copper interstitial near the heterointerface of an amorphous HfO<sub>2</sub> film on amorphous InGaZn<sub>4</sub>O<sub>7</sub>, a-InGaZn<sub>4</sub>O<sub>7</sub>, 1.7 Å from interface 2, bonding 4 O (charge +3) / 3 O + 2 Zn (charge +1) by r²SCAN (remark: one site in one model; the glass itself may hold the carrier; includes a wider rearrangement of the stack; the defect moves or rebonds away from this site; its depth differs with its charge) -> Fermi level above the amorphous InGaZn<sub>4</sub>O<sub>7</sub> VBM at which charge states +3 and +2 have equal formation energy 0.27 eV
carbon interstitial near the heterointerface of an amorphous Al<sub>2</sub>O<sub>3</sub> film on amorphous InGaZn<sub>4</sub>O<sub>7</sub>, 1.3 Å into the amorphous Al2O3 from interface 2, bonded to 2 O + 1 Zn at charge +2, bonded to 1 Al + 1 In + 2 O at charge 0 by HISS (remark: one site in one model; a metastable level in HSE06; includes a wider rearrangement of the stack; not converged with the cell's size; the same calculation in HSE06 missed its lab check) -> Fermi level above the amorphous InGaZn<sub>4</sub>O<sub>7</sub> VBM at which charge states +1 and 0 have equal formation energy 3.07 eV